Simulation summary

formula	symmetry	system	theory	remark	bulk resistivity at room temperature [μΩ·cm]	measured
ScPdGe	P-62m	-	DFT (PBEsol)	-	46	-
YHfPt₄Ga₂	#187	-	r2SCAN meta-GGA	-	22	-
LaGe₂	#166	-	r2SCAN meta-GGA	-	42	LaGe2 (phase not stated): resistivity = 87 μΩ cm (298 K)
Hf2CS	R3m	-	DFT (PBEsol)	doubtful	32	-
B11 TiAu	P4/nmm	-	r2SCAN meta-GGA	-	16	-
CuAg	#187	-	r2SCAN meta-GGA	-	4	-
CaIn₂Ge₂	#164	-	r2SCAN meta-GGA	doubtful	61	-
ZrRu2Sb	P4/mmm	-	r2SCAN meta-GGA	-	58	-
hexagonal ZrP	#194	-	r2SCAN meta-GGA	-	29	-
Cu	#225	+2% uniaxial strain along [001], other dimensions held	DFT (PBEsol)	-	2	unstrained Cu (fcc, Fm-3m): resistivity = 1.7 μΩ cm (298 K)
RhCu2	P-3m1	-	r2SCAN meta-GGA	-	10	-
NiCu2Zn3	P4/mmm	-	r2SCAN meta-GGA	-	5	-